Within DFT-r2SCAN, CaYPd6 (P-6m2) is found to have a L* value of 73, a colour parameter a* of -1, a CIELAB yellow-blue coordinate b* of -4 and a CIELAB chroma of 4. Within r2SCAN shifted to the HSE06 gap, orthorhombic Mo₂CrSi₆ (C222, no. 21) is found to have a refractive index for 589 nm light polarised parallel to the a-axis of 6.69, a nb(589 nm) of 6.44 and a nc(589 nm) of 5.70. TlCuPu2Se4 (Cmcm) was studied in r2SCAN+rVV10, where its Pu spin moment magnitude (with SOC) equals 4.59 μ_B. EuZn5 (P6/mmm) was studied in r2SCAN+U, where its mean Eu spin moment together with the spin it induces in its surroundings equals 7.25 μ_B.